1. interstitial Cl near the interface of HfO2/SiO2 on Si(001) (model 2), 1.7 Å into the amorphous SiO2 from interface 4, the lower (001) face of Si against SiO2, bonded to 1 Si at charge +1, bonded to 1 Hf + 1 Si at charge -1: DFT-r2SCAN (remark: one site in one model; its rebonding leaves an atom further out short of a bond; not converged with the cell's size; the same calculation in HSE06 missed its lab check) E(+1/0) − E_V, with E_V of Si 0.09 eV
2. N on O's site near the interface of SiO2 on Si(001), 0.3 Å into the Si from interface 2, at a site bonded to 2 Si: DFT-HSE06 (remark: one site in one model; includes a wider rearrangement of the stack; its depth differs with its charge; this method missed its lab check) E(+1/0) − E_V, with E_V of Si 0.11 eV, separation of the Si conduction-band bottom from the +1/0 charge-state transition level, E_CBM − ε 1.02 eV, (+1/0) charge transition level above the a-SiO2 VBM 3.97 eV, E_C − E_t (+1/0, a-SiO2) 3.50 eV